{"formula": "neodymium(III) formate (Nd(HCO2)3)", "sg": "R3m", "xc": "r2SCAN shifted to the HSE06 gap", "static refractive index n(0)": 1.70, "clamped-ion dielectric permittivity ε(∞)": 2.88, "refractive index at a wavelength of 589 nm": 1.72, "long-wavelength refractive-index anisotropy": 0.016, "optical birefringence at 589 nm": 0.019, "reciprocal dispersive power": 53}
{"formula": "Pd4AuSb", "sg": "C2/m", "xc": "r2SCAN", "Drude plasma frequency [eV]": 5.23, "root mean square (RMS) electron velocity on the Fermi surface [×10⁵ m/s]": 6.49, "interconnect figure of merit ρλ [×10⁻¹⁶ Ω m²]": 12.6, "lowest plasma frequency ωp [eV]": 4.23, "ħω_p (max) [eV]": 6.03, "figure of merit ρλ along the optimal transport axis [×10⁻¹⁶ Ω m²]": 9.75}
{"formula": "TlBaUBr6", "sg": "P-31c", "xc": "r2SCAN+U", "volume per atom [Å^3/atom]": 42.0}
{"formula": "Sc3Ru3Ge2B", "sg": "P-62m", "xc": "r2SCAN", "shortest Ru–B distance [Å]": 2.30, "shortest Sc–B distance [Å]": 2.58, "shortest Ru–Ge distance [Å]": 2.69}